crystal  case  functional  remark  result
α-cristobalite SiO2(101) surface with 4.9 Si-H groups per nm²  butanethiol adsorbed, cell footprint 1.63 nm²  r2SCAN+rVV10  -  minimum H(molecule)–Si(surface) distance 2.99 Å; Bader charge of the adsorbate 0.01 e
bare Si(100) in the p(2×2) buckled-dimer reconstruction  B2H6 adsorbed, cell footprint 1.18 nm²  r2SCAN+rVV10  -  minimum H(molecule)–Si(surface) distance 1.87 Å; Δd_max(B–H)/d0 upon adsorption 4 %
Si0.5Ge0.5(100)-p(2×2) (bare surface, buckled dimers)  GeH4 adsorbed, cell footprint 1.22 nm²  r2SCAN+rVV10  one random arrangement of the alloy  minimum H(molecule)–Si(surface) distance 1.77 Å; Δd_max(Ge–H)/d0 upon adsorption 7 %